Calculated properties

24R-silicon carbide (-2.4% (0001) biaxial strain) was studied in GGA-PBE, where its strain energy E_s equals 23.19 meV atom⁻¹ and its avg. in-plane stress (+ = tension) equals -15.35 GPa.
Within PET-MAD-S 1.6 (machine-learned potential), m-hafnium oxide (-3% (010) biaxial strain) is found to have a strain energy E_s of 17.23 meV atom⁻¹ and an avg. in-plane stress (+ = tension) of -8.004 GPa.
Within CHGNet 0.3.0 (machine-learned potential), a 2D sheet of PPbS₃ (isotropic in-plane strain of +1%) is found to have a strain energy E_s of 0.448 meV atom⁻¹ and a mean in-plane stress (σ_xx + σ_yy)/2 (negative in compression) of 0.172 N/m.
GaIn₃N₄ in #8 (+2.4% (001) biaxial strain) was studied in CHGNet 0.3.0 (machine-learned potential), where its strain energy E_s equals 6.375 meV atom⁻¹ and its avg. in-plane stress (+ = tension) equals 2.881 GPa.
A 2D sheet of SnTe₄Zr (+2.4% uniaxial strain along the shortest lattice vector, other dimensions fixed) was studied in PET-OMAD-S (machine-learned potential), where its strain energy E_s equals 2.959 meV atom⁻¹ and its σ_2D (uniaxial, tensile positive) equals 0.803 N/m.
As₂GaIn₃P₂ in #8 (-0.8% (010) biaxial strain) was studied in MACE-MPA-0 (machine-learned potential), where its strain energy E_s equals 1.224 meV atom⁻¹ and its avg. in-plane stress (+ = tension) equals -0.929 GPa.
Sr₂GaTaO₆ (strontium gallium tantalate) in #87 (-0.5% (001) biaxial strain) was studied in GGA-PBE, where its strain energy E_s equals 0.558 meV atom⁻¹ and its avg. in-plane stress (+ = tension) equals -1.221 GPa.
Within MACE-MPA-0 (machine-learned potential), GeSc₂Te₄ in #119 ((001) biaxial strain, ε_∥ = +2.4%, ε_⊥ = 0) is found to have a strain energy E_s of 11.72 meV atom⁻¹ and an avg. in-plane stress (+ = tension) of 2.485 GPa.
Within PET-MAD-S 1.6 (machine-learned potential), MoNTi in #109 (-2.4% uniaxial strain parallel to [100]) is found to have a strain energy E_s of 8.607 meV atom⁻¹ and an applied uniaxial stress (σ > 0 for tension) of -9.463 GPa.
Co2PtNiGe8 in C2/m (+1.6% biaxial strain in the (001) plane, other dimensions held) was studied in PET-OMat-S (machine-learned potential), where its strain energy E_s equals 6.028 meV atom⁻¹ and its avg. in-plane stress (+ = tension) equals 3.654 GPa.
Within PBE+D3, BiSb₃SeTe₅ in #8 (-1.5% (100) biaxial strain) is found to have a strain energy E_s of 3.359 meV atom⁻¹ and an avg. in-plane stress (+ = tension) of -1.119 GPa.
Within Tersoff (force field), GeSi in #6 (+2% (001) biaxial strain) is found to have a strain energy E_s of 10.20 meV atom⁻¹ and an avg. in-plane stress (+ = tension) of 3.738 GPa.
Pb₃Se₂Te in #71 (-2.4% [010] uniaxial strain, lateral dimensions fixed) was studied in GFN1-xTB (tight binding), where its strain energy E_s equals 15.86 meV atom⁻¹ and its applied uniaxial stress (σ > 0 for tension) equals -8.012 GPa.
BiSb₃Se₂Te₄ in #160 (-1.5% (0001) biaxial strain) was studied in DFT-LDA, where its strain energy E_s equals 3.558 meV atom⁻¹ and its avg. in-plane stress (+ = tension) equals -1.291 GPa.
Within r²SCAN, beta-yttrium disilicate in #12 (-3% (100) biaxial strain) is found to have a strain energy E_s of 15.36 meV atom⁻¹ and an avg. in-plane stress (+ = tension) of -6.052 GPa.
Zn5STe4 in R3m (+2.4% biaxial strain in the (0001) plane) was studied in PET-OMat-S (machine-learned potential), where its strain energy E_s equals 9.027 meV atom⁻¹ and its avg. in-plane stress (+ = tension) equals 2.092 GPa.
Al₂In₂N₃P in #25 (+0.75% (001) biaxial strain) was studied in PET-OMAD-S (machine-learned potential), where its strain energy E_s equals 0.741 meV atom⁻¹ and its avg. in-plane stress (+ = tension) equals 1.059 GPa.
Within GGA-PBEsol, AlN₄Sc₂Y in #10 (-4.5% uniaxial strain parallel to [010]) is found to have a strain energy E_s of 27.25 meV atom⁻¹ and an applied uniaxial stress (σ > 0 for tension) of -17.27 GPa.
Within PET-OMat-S (machine-learned potential), Al₂GaInO₆ in #146 (+1.6% (0001) biaxial strain) is found to have a strain energy E_s of 6.970 meV atom⁻¹ and an avg. in-plane stress (+ = tension) of 6.781 GPa.
AlInPSb in #160 (-1% uniaxial strain parallel to [112̄0]) was studied in MACE-MPA-0+D3(BJ) (machine-learned potential), where its strain energy E_s equals 0.608 meV atom⁻¹ and its applied uniaxial stress (σ > 0 for tension) equals -0.727 GPa.
cubic rubidium hexaiodoplatinate (+3% (001) biaxial strain) was studied in GGA-PBEsol, where its strain energy E_s equals 2.429 meV atom⁻¹ and its avg. in-plane stress (+ = tension) equals 0.285 GPa.
MoSeTe in #187 (-2.25% (0001) biaxial strain) was studied in PBE+D3(BJ), where its strain energy E_s equals 14.12 meV atom⁻¹ and its avg. in-plane stress (+ = tension) equals -4.676 GPa.
Within PET-OMat-S+D3(BJ) (machine-learned potential), MoS₄Sn in #187 (+4.5% uniaxial strain parallel to [0001]) is found to have a strain energy E_s of 5.011 meV atom⁻¹ and an applied uniaxial stress (σ > 0 for tension) of 1.523 GPa.
AgAl in P-6m2 (+1.6% biaxial strain in the (0001) plane, other dimensions held) was studied in PET-OMat-S (machine-learned potential), where its strain energy E_s equals 4.565 meV atom⁻¹ and its avg. in-plane stress (+ = tension) equals 2.642 GPa.